Calculated properties

Q: What does r2SCAN+rVV10 give for the reaction Hf(C2H5)3* + F* + Zn(C2H5)2(g) → Hf(C2H5)4* + ZnF(C2H5)(g) at the added Hf atom (originally bonded to 6 F) on HfF4(100) carrying one additional HfF4 formula unit (periodic surface cell, 1.52 nm² in area) (remark: not checked against measurements)?
A: The reaction energy of the ligand's uptake is 1.82 eV.

Q: What does r2SCAN+rVV10 give for the reaction Hf(OCH3)2* + F* + Si(CH3)3(OCH3)(g) → Hf(OCH3)3* + SiF(CH3)3(g) at a top Hf atom (originally bonded to 6 F; already out on the surface, 6.3 Å from its lattice site) on fluorinated monoclinic HfO2(-111), with 18.3 F per nm² (in a rebuilt form of the surface, 1.31 nm² cell) (remark: not checked against measurements; includes a rearrangement of the surface; the surface has many rebuilt forms, and lower ones may exist; the surface is metastable, as it has a lower form)?
A: The reaction energy of the ligand's uptake is -0.33 eV.

Q: What does rev-vdW-DF2//r2SCAN+rVV10 give for the reaction CoCl2* + CO(g) → CoCl2(CO)* at a top Co atom (originally bonded to 5 O) on bare CoO(100) (1.42 nm² cell) (remark: not checked against measurements; a state may be metastable; another spin state is close in energy; its electronic state is in doubt)?
A: The reaction energy of the ligand's uptake is -1.42 eV.

Q: What does HSE06-D3(BJ)//r2SCAN+rVV10 give for the reaction Al(OH)2* + F* + H2O(g) → Al(OH)3* + HF(g) at a top Al atom (originally bonded to 6 F) on six-coordinate site of α-AlF3(01-12) (periodic surface cell, 1.92 nm² in area) (remark: not checked against measurements; a state may be metastable)?
A: The reaction energy of the ligand's uptake is 0.18 eV.